DFT results

formula; symmetry; functional; r2SCAN wavenumber of the lowest Γ-point optical phonon (negative when imaginary) [1/cm]; r2SCAN frequency of the highest-lying Γ phonon before the LO-TO correction [1/cm]; min. cell-doubling phonon freq. (r2SCAN, imaginary as negative) [1/cm]; largest-magnitude imaginary frequency in the r2SCAN phonon spectrum (shown as negative, 0 if none) [1/cm]; upper limit of the r2SCAN phonon spectrum [1/cm]; r²SCAN mean phonon frequency [1/cm]
Ta2Al4C5; R-3m; r2SCAN, harmonic; 104; 843; 42; 0; 849; 443